Simulation summary

* (001)-oriented ZnBi surface (space group Pbca, #61), 12.4 Å slab: GGA-PBE workfunction 4.0 eV
* WSi2, (001) film, about 8 Å thick, with As for the outermost Si: GGA-PBE workfunction 4.8 eV
* alpha-ZrSi (space group Pnma), (100) surface, 3.5 Å film: r²SCAN workfunction 2.9 eV
* rock-salt HfN (space group Fm-3m), (001) surface, 4.5 Å film: GGA-PBE workfunction 2.8 eV [observed: HfN (Fm-3m): work function 3.7 eV]
* (100)-oriented ordered In0.25Al0.75As surface (space group I4/mmm, #139), 8.1 Å slab: LDA workfunction 4.8 eV
* delta-WN (space group P-6m2), (11-20) surface, 10.0 Å film: LDA workfunction 4.8 eV [observed: WN (phase not stated): work function 5 eV]
* (11-20)-oriented hexagonal NiSb surface, 5.9 Å slab: GGA-PBEsol workfunction 4.6 eV
* (0001)-oriented corundum V2O3 surface, 4.7 Å slab: GGA-PBEsol workfunction 3.2 eV [observed: V2O3 (R-3c): work function 4.9 eV (average for clean surface)]
* (10-10)-oriented Zr3CN2 surface (space group P-3m1, #164), 11.3 Å slab: LDA workfunction 3.8 eV
* (110)-oriented C1b MnPtSb surface, 4.4 Å slab: LDA workfunction 4.6 eV
* WSTe (space group R3m, #160), two-dimensional structure, thickness of 4 layers: PBE+D3(BJ) (remark: doubtful) workfunction 3.0 eV
* Ba2N (space group R-3m), (11-20) surface, 5.9 Å film: GGA-PBEsol workfunction 2.1 eV
* Mo (space group Im-3m), (001) surface, 9.5 Å film: GGA-PBE workfunction 3.8 eV [observed: work function 4.53 eV (bcc, single crystal, (001) face)]
* (10-10)-oriented Li4SrP2 surface (space group R-3m, #166), 3.7 Å slab: GGA-PBE workfunction 2.4 eV
* Co, (0001)-oriented film, ca. 14 Å thick, outermost cobalt exchanged for iron: r²SCAN workfunction 4.9 eV
* RuPdGe2 (space group Pmn21), (010) surface, 5.8 Å film: GGA-PBE workfunction 4.8 eV